Computed values

Within PBE0-D3(BJ), gaseous [Ga(NEtMe)]2 is found to have a dipole moment of 0.00 D, an orbital energy of the HOMO of -4.90 eV, a calculated E_LUMO − E_HOMO of 3.67 eV, a ZPE of 576.8 kJ/mol, a S° at T = 298 K of 506 J/(mol K) and an ω of the strongest IR band (harmonic) of 2977 cm^-1.

the electron-attachment-induced fragmentation of vapor-phase SiOF(OH) into SiF(OH)⁻ and neutral O was studied in PBE0-D3(BJ)//ωB97X-D3(BJ) (remark: not checked against measurements), where its Eth (thermochemical, 0 K) equals 5.28 eV.

Within ωB97M-V//ωB97X-D3(BJ), the gas-phase dissociative ionization e⁻ + InCl(NMe2)2 → InCl(NMe2) + NMe2⁺ + 2 e⁻ (remark: not checked against measurements; a ground state's spin is unsure; the ion is taken intact, though it has a lower isomer) is found to have an Eth (thermochemical, 0 K) of 11.03 eV.

perovskite CaTiO3 with 1 Mg for Ti and 1 O vacancy in 8 formula units (lowest arrangement found, stress-free, space group P1, pseudocubic axes a ≤ b ≤ c) was studied in DFT (LDA) (remark: the same calculation in PBEsol on the r2SCAN+rVV10 structure missed its lab check), where its high-frequency dielectric constant along a equals 5.64, its ion-clamped dielectric constant along b equals 5.68 and its high-frequency dielectric constant along c equals 5.65.

Within optB88-vdW//r2SCAN+rVV10, the reaction MoCl5 → MoCl4* + Cl* at a full inhibitor layer of butanal (bound by butanal → C4H7O* + ½ H2; 5.9 per nm²) on clean Mo(110) (supercell area of 1.54 nm²) (remark: not checked against measurements; other bonds change too; the inhibitors move aside, over an unknown barrier) is found to have a final-state energy with products adsorbed, relative to reactants at infinite separation of -1.32 eV.

Within LAK on r2SCAN geometries, a Zn atom (neighbours O at 1.81, 1.89 and 2.21 Å; H at 1.75 Å; nearest metal Ga at 2.73 Å; 1.75 Å from the defect) at an O vacancy holding two H (charge +2; as one H on metal and a hydroxyl; the missing O was bonded to 1 In and 3 Zn; nearest metals Zn at 2.0 Å, Zn at 2.0 Å, In at 2.1 Å, Zn at 2.4 Å and Zn at 3.6 Å) in amorphous In-Ga-Zn-O (In:Ga:Zn = 1:1:2) (remark: such values missed their lab check; a learned potential made the glass) is found to have a ⁶⁷Zn NMR quadrupolar coupling parameter C_Q of -38.3 MHz and a ηQ of 0.78.

the homogeneous gas-phase silylation step RhCl(CO)₂ + Si₂Cl₆ → Rh(SiCl₃)(CO)₂ + SiCl₄ was studied in ωB97X-D3(BJ), where its relative entropy ΔS of the singlet TS in step 1 of 2 at 298 K and 1 bar (separated reactants as zero) equals -200.1 J/(mol K) and its ΔZPE‡ relative to separated reactants (singlet path, step 1 of 2) equals 2.8 kJ/mol.

r-TiO₂ (rutile phase) ((101) film at -1% biaxial strain, space group P21/c, the ideal rutile cell's axes, single domain at 0 K and fixed strain) was studied in DFT-PBEsol (remark: the same calculation in r2SCAN+rVV10 missed its lab check; functionals disagree over twofold along one direction; undoped rutile TiO2 comes out much too soft), where its orientationally averaged static dielectric constant equals 423, its static dielectric constant εs normal to the film plane equals 710, its εs along a equals 327, its static εr along b equals 274 and its total (ionic + electronic) dielectric constant in the c direction equals 670.

Within B2GP-PLYP-D3(BJ)//ωB97X-D3(BJ), the gas-phase dissociative electron attachment e⁻ + SnMeEt → SnMe⁻ + C2H5 (remark: not checked against measurements) is found to have an Eth (thermochemical, 0 K) of 1.31 eV.

Within B2GP-PLYP-D3(BJ)//ωB97X-D3(BJ), the gas-phase dissociative ionization e⁻ + CuCp(OH) → Cu(OH)⁺ + Cp + 2 e⁻ (remark: not checked against measurements) is found to have an Eth (thermochemical, 0 K) of 10.85 eV.

the reaction CH3NCH2* + O* → CH3NCH* + OH* on W(110) was studied in harmonic transition-state theory on optB88-vdW//rev-vdW-DF2 (remark: the same calculation in rev-vdW-DF2 missed its lab check on barriers), where its lg(kf/s⁻¹) at 200 °C, site-normalised, unit coverages equals -3.3, its lg(kf/s⁻¹) at 300 °C, site-normalised, unit coverages equals -0.4, its lg(kf/s⁻¹) at 400 °C, site-normalised, unit coverages equals 1.6 and its log10 of the backward rate constant in site⁻¹ s⁻¹ at 300 °C and unit coverages equals 4.7.

Within r2SCAN ΔSCF, a Ga atom (with a share of the trapped electrons; neighbours O at 1.87, 1.89 and 1.93 Å; nearest metal In at 2.67 Å; 3.57 Å from the defect) at interstitial H (charge -1; as a hydroxyl; nearest metals Ga at 2.4 Å, In at 2.5 Å, Zn at 2.6 Å, In at 2.6 Å and Ga at 3.5 Å) in amorphous InGaZnO4 (cooled at 3 K/ps) (remark: not checked against measurements; a learned potential made the glass; metals trap two of the electrons, and in HSE06 such forms are almost never as stable as charge +1; includes a lasting rearrangement of the glass; without the cell's charged background, about 0.2 eV higher per unit of positive charge) is found to have a Ga 2p XPS binding energy shift vs. the mean over Ga atoms in the defect-free film of -0.27 eV.

Within PBE0-D3(BJ)//ωB97X-D3(BJ), the gas-phase dissociative ionization e⁻ + CHBrI → CHI + Br⁺ + 2 e⁻ (remark: not checked against measurements; a ground state's spin is unsure) is found to have an Eth (thermochemical, 0 K) of 15.08 eV.

the process 2 Cu(OAc)(cr) → Cu₂C₄H₆O₄(g) (polymeric chains, space group P21/m, 4 formula units in the primitive cell) was studied in r2SCAN-D4//rev-vdW-DF2 (remark: the same calculation in rev-vdW-DF2 missed its lab check on differences between like compounds; a free molecule has an imaginary mode), where its static sublimation energy without vibrational contributions equals 157.9 kJ/mol and its enthalpy of sublimation at 298 K equals 152.1 kJ/mol.

Within PBE0-D3(BJ)//ωB97X-D3(BJ), the reactant complex of the gas-phase reaction Hf(CH3O)3Cp + cyclo[OSiH2OSiH2OSiH2] → Hf(OSiH2OSiH2OSiH2OCH3)(CH3O)2Cp (singlet; second reactant: a molecular model of a siloxane ring of three Si; surface modeled: silica) (remark: not checked against measurements) is found to have a H − H(separated reactants) at 298 K of -56.2 kJ/mol.

the gas-phase reaction RhF₅⁻ → RhF₄ + F⁻ was studied in ωB97M-V//ωB97X-D3(BJ) (remark: not checked against measurements), where its 0 K dissociation energy equals 4.09 eV.

Within transition-state theory on rev-vdW-DF2//r2SCAN+rVV10, the reaction [C4H9O3P]H* + MoO2Cl2 → [C4H9O3P]MoO2Cl* + HCl at a full inhibitor layer of butylphosphonic acid (bound by BuPO3H2 + OH* → PC4H10O3* + H2O; 3.4 per nm²), less one molecule per cell, on a-SiO₂ (4.1 OH/nm²) (in-plane cell area 1.45 nm², pressure of the gas 10 Pa) (remark: not checked against measurements; one patch of a glass that a learned potential made; the slab has a lower form; with estimated vibrations) is found to have a log10 of the reactive sticking probability at 400 °C of -1.5.

Migration of the Na interstitial in 4H-SiC (path: the lowest for long-range travel within one plane, charge +1) was studied in DFT (r2SCAN) (remark: not checked against measurements), where its activation barrier for hopping equals 2.83 eV, its activation volume for migration (positive when the barrier increases with pressure) equals 3.3 Å³, its dE_m/dε for in-plane biaxial strain, (001) plane (ε > 0 in tension) equals 110 meV/%, its lowest (signed) strain coefficient of the migration energy among orientations, under uniaxial tension along [100] equals 31 meV/% and its highest change in migration barrier per unit tensile strain over all orientations, uniaxial stress along [100] equals 55 meV/%.

Cu_C in cubic diamond (C) (ground-state configuration in each charge state) was studied in hybrid DFT (HSE06), where its thermodynamic transition level ε(-1/-2) relative to the valence band maximum at a hydrostatic volumetric strain of -1.5% equals 4.060 eV, its thermodynamic transition level ε(-1/-2) relative to the valence band maximum at a hydrostatic volumetric strain of +1.5% equals 4.015 eV, its (-1/-2) transition level above the valence band maximum under -2% biaxial (001) in-plane strain, for the lowest-energy orientation equals 4.054 eV, its (-1/-2) transition level above the valence band maximum under +2% biaxial (001) in-plane strain, for the lowest-energy orientation equals 3.640 eV, its thermodynamic transition level (-1/-2) relative to the valence band maximum, uniaxial stress along [110] giving -1% strain, energetically preferred orientation equals 3.970 eV and its thermodynamic transition level (-1/-2) relative to the valence band maximum, uniaxial stress along [110] giving +1% strain, energetically preferred orientation equals 4.012 eV.

the aqueous cleavage of the Si-Cl bond of Si(OH)3-Cl by water (3 further explicit waters, in pure water, an alternative to the lowest path found, direct path with no adduct) was studied in DLPNO-CCSD(T)/CBS//B3LYP-D4 plus ωB97M-V/SMD solvation (remark: this method missed its lab check), where its Gibbs energy of activation at 25 °C taken as the largest increase from the reactants or any preceding minimum equals 45.9 kJ/mol.

Within RPBE-D3(0) on r2SCAN+rVV10 geometries, one Ne atom on free-standing monolayer 1H-MoS2 with one Mo vacancy (remark: r2SCAN+rVV10 missed its lab check on the few such cases measured) is found to have a physisorption energy (negative if bound) of -0.035 eV and an energy at the in-pore minimum relative to the free gas of 1.96 eV.

polar orthorhombic (Pca21) Hf0.5Zr0.5O2 with Ga on 6.25% of the cation sites, Sc on 6.25% of the cation sites and compensating vacancies on 3.12% of the O sites (stress-free, one quasi-random Hf14Zr14Ga2Sc2O62 cell, single domain, axis 1 the long one and 3 along the polarization as counted from fluorite) was studied in DFT-PBEsol (remark: not checked against measurements; a more distorted form of the stress-free polar phase is lower), where its piezoelectric tensor element e33 equals -1.68 C/m2, its piezoelectric tensor element e31 equals -1.88 C/m2, its piezoelectric tensor element e32 equals -1.72 C/m2, its piezoelectric tensor element e15 equals -0.22 C/m2 and its piezoelectric tensor element e24 equals 0.56 C/m2.

A Si atom (bonded to 3 O at 1.66 to 1.76 Å and 2 C at 2.02 to 2.12 Å; bonded to the added C; 1.2 Å into the amorphous SiO2 from the interface at the C face (000-1) of 4H-SiC) at interstitial C (charge 0; 0.4 Å into the amorphous SiO2 from the interface at the C face (000-1) of 4H-SiC) in a stack of SiO₂/4H-SiC stack with (0001) and (000-1) interfaces (model 3) was studied in hybrid DFT (HSE06) (remark: one small model of the interface; a lower structure may be missing), where its ground-state Si partial charge from intrinsic atomic orbitals equals 1.50 e.

one adsorbed N atom on an Cu(100) substrate was studied in transition-state theory on RPBE with r2SCAN+rVV10's prefactor (remark: the same calculation in r2SCAN+rVV10 missed its lab check on barriers), where its surface-diffusion hop rate per path, lowest-barrier direction, 25 °C equals 4.4e-12 s⁻¹, its surface-diffusion hop rate per path, lowest-barrier direction, 100 °C equals 3.4e-07 s⁻¹, its surface-diffusion hop rate per path, lowest-barrier direction, 250 °C equals 0.12 s⁻¹ and its surface-diffusion hop rate per path, lowest-barrier direction, 400 °C equals 150 s⁻¹.